r2SCAN+rVV10 predicts that the reaction O-H* + SiMe2(nBu)(NMe2) → O-SiMe2(nBu)* + HNMe2 (SiMe2(nBu)(NMe2) = butyl(dimethylamino)dimethylsilane) on amorphous HfO2 with 6.7 OH/nm² (1.19 nm² of surface per supercell) (remark: one patch of a glass that a learned potential made) has a d_TS(H–N) of the bond formed in the reaction of 1.03 Å, a d_TS(Si–O) of the bond formed in the reaction of 2.43 Å, an O–H separation at the saddle point for the bond that breaks of 1.95 Å, a Si–N separation at the saddle point for the bond that breaks of 1.92 Å, a lower bound on the saddle-point imaginary frequency of 80 cm⁻¹ and a zero-point correction to the TS energy referenced to the separated reactants of 0.16 eV.
r2SCAN+rVV10 gives the reaction C6H6N* + H* → aniline at a full inhibitor layer of aniline (bound by aniline + OH* → C6H6N* + H2O; 4.5 per nm²) on amorphous Al2O3 with 7.2 OH/nm² (1.11 nm² of surface per supercell) (remark: one patch of a glass that a learned potential made; the slab has a lower form) a d_TS(H–N) of the bond formed in the reaction of 1.53 Å, an O–H separation at the saddle point for the bond that breaks of 1.13 Å, a N–Al separation at the saddle point for the bond that breaks of 1.94 Å, a lower bound on the saddle-point imaginary frequency of 356 cm⁻¹ and a zero-point energy (ZPE) correction to the activation barrier of -0.07 eV.